Computed values

zircon-type LuVO₄ (100) in I4₁/amd | DFT (r2SCAN) | IP 7.7 eV